Relaxed structures from a DFT study of the aqueous cleavage of the Si-O bond of Si(OH)2F-OSi(OH)3 (a cluster model of SiO2) by acid hydrolysis with H3O⁺; 4 further explicit waters

They can include metastable forms and fragments. Learned potentials proposed many of the starting structures.

The reactants' complex (1 F, 16 H, 11 O and 2 Si atoms, charge +1, singlet), relaxed in B3LYP-D4 in a continuum of water:
30
pbc="F F F"
O 0.177 2.12 2.387
Si -1.278 1.405 2.299
O -2.051 1.595 3.718
O -2.252 2.031 1.131
O -1.125 -0.16 1.89
Si -0.726 -1.443 1.003
O 0.89 -1.453 0.843
O -1.535 -1.531 -0.394
F -1.164 -2.75 1.826
O 1.369 -0.937 -3.018
O 1.996 -2.857 -1.134
O 1.855 1.084 0.499
O 0.707 1.208 -1.831
O -1.842 0.989 -1.369
H 0.863 1.849 1.728
H -1.567 1.456 4.547
H -2.51 2.965 1.178
H 1.312 -2.021 0.14
H -1.712 -0.683 -0.872
H 1.583 -1.658 -2.378
H 0.639 -1.278 -3.558
H 1.601 -3.732 -1.286
H -0.294 1.175 -1.66
H 2.949 -3.019 -1.044
H 2.81 1.25 0.535
H 1.724 0.125 0.692
H 1.179 1.215 -0.931
H 0.968 0.324 -2.311
H -2.454 1.252 -2.074
H -2.109 1.48 -0.555

The products' complex (1 F, 16 H, 11 O and 2 Si atoms, charge +1, singlet), relaxed in B3LYP-D4 in a continuum of water:
30
pbc="F F F"
O -3.756 -0.237 0.674
Si -2.294 0.407 0.371
O -1.6 -0.485 -0.832
O -2.439 1.925 -0.199
O -1.39 0.346 1.738
Si 0.819 -2.271 1.191
O -0.172 -2.694 -0.044
O 0.039 -1.872 2.55
F 1.711 -3.541 1.59
O 1.013 1.531 1.413
O 0.169 2.742 -0.853
O 0.192 0.678 -2.356
O 1.746 -1.053 0.667
O 2.362 -0.715 -1.929
H -4.281 0.087 1.421
H -1.193 -1.356 -0.611
H -1.612 2.39 -0.462
H -0.728 -3.487 0.027
H -0.592 -1.12 2.456
H 0.62 2.461 -0.015
H 1.528 1.92 2.137
H -0.562 0.898 1.746
H 0.29 1.568 -1.851
H 0.527 3.608 -1.1
H 1.052 0.154 -2.238
H -0.527 0.179 -1.845
H 2.02 -0.987 -0.286
H 1.444 0.674 1.195
H 2.424 -1.519 -2.472
H 3.191 -0.232 -2.082

An intermediate (1 F, 16 H, 11 O and 2 Si atoms, charge +1, singlet), relaxed in B3LYP-D4 in a continuum of water:
30
pbc="F F F"
O -2.528 0.825 0.589
Si -1.818 1.335 -0.8
O -2.876 1.649 -2.001
O -0.959 2.676 -0.388
O -0.906 0.109 -1.288
Si 0.601 -0.431 -1.685
O 0.812 -1.485 -2.937
O 1.84 -0.094 -0.596
F 0.982 0.885 -2.657
O -1.018 -1.15 1.723
O 2.268 -3.419 0.139
O 0.558 2.656 1.916
O 0.212 -1.943 -0.558
O 1.192 0.205 1.912
H -3.093 1.423 1.1
H -3.507 2.379 -1.909
H -0.566 3.224 -1.086
H 0.613 -2.415 -2.757
H 2.397 0.658 -0.855
H 0.009 2.924 2.67
H -1.397 -1.732 2.4
H -0.292 -1.74 0.274
H 2.329 -4.255 -0.351
H 3.1 -2.958 -0.051
H -0.015 2.756 1.119
H 0.925 1.211 1.968
H 0.996 -2.52 -0.298
H -1.714 -0.499 1.465
H 0.334 -0.332 1.978
H 1.521 0.059 0.963

An intermediate (1 F, 16 H, 11 O and 2 Si atoms, charge +1, singlet), relaxed in B3LYP-D4 in a continuum of water:
30
pbc="F F F"
O -2.033 1.444 2.254
Si -0.627 1.296 1.43
O -0.37 2.548 0.381
O 0.633 1.342 2.493
O -0.626 -0.011 0.518
Si -1.686 -1.192 -0.152
O -0.423 -2.32 -0.073
O -2.784 -0.976 1.102
F -2.705 -2.396 -0.858
O 1.988 -1.532 -0.346
O -0.241 1.601 -2.068
O 2.031 0.291 -2.298
O -1.837 -0.262 -1.57
O 2.775 -0.258 1.709
H -2.627 0.687 2.058
H -0.153 3.44 0.693
H 0.457 1.116 3.419
H -0.62 -3.192 -0.449
H -3.589 -1.509 1.037
H 2.006 -0.868 -1.098
H 2.291 -1.033 0.509
H 1.015 -1.852 -0.222
H -0.93 0.822 -1.922
H -0.222 2.098 -1.194
H 2.818 0.856 -2.21
H 2.109 -0.118 -3.178
H 0.659 1.157 -2.18
H -2.37 -0.648 -2.281
H 3.012 -0.845 2.445
H 2.049 0.315 2.05

An intermediate (1 F, 16 H, 11 O and 2 Si atoms, charge +1, singlet), relaxed in B3LYP-D4 in a continuum of water:
30
pbc="F F F"
O -2.163 2.459 0.397
Si -0.845 1.657 -0.11
O -0.723 1.724 -1.718
O 0.453 2.329 0.618
O -0.907 0.037 0.34
Si -0.54 -0.831 2.032
O 0.769 -1.513 1.238
O -0.398 0.711 2.63
F -0.188 -1.586 3.494
O 0.505 -0.464 -2.766
O -1.583 -1.676 -1.498
O 2.17 -0.758 -0.8
O -2.027 -1.529 1.844
O 2.974 1.587 -0.228
H -3.042 2.196 0.084
H -0.216 1.03 -2.208
H 0.495 2.085 1.566
H 1.289 -2.129 1.776
H -0.171 0.772 3.57
H 1.597 -1.049 -0.011
H -0.246 -1.067 -2.556
H 0.768 -0.636 -3.684
H -2.492 -1.567 -1.824
H -1.525 -2.597 -1.194
H 2.533 0.19 -0.592
H 2.125 2.009 0.041
H -2.259 -2.165 2.537
H 1.562 -0.676 -1.611
H -1.203 -0.632 -0.367
H 3.288 2.089 -0.997
